revTPSS gives Ta$_3$W$_2$Al$_5$ (P4/mmm, No. 123) (remark: doubtful: it includes the strain energy of another functional's geometry) an E$_f$ of -0.07 eV/atom.

PBE+D3 gives Na2Cl3 (R-3c) (remark: doubtful: it includes the strain energy of another functional's geometry) an E$_f$ of -1.35 eV/atom.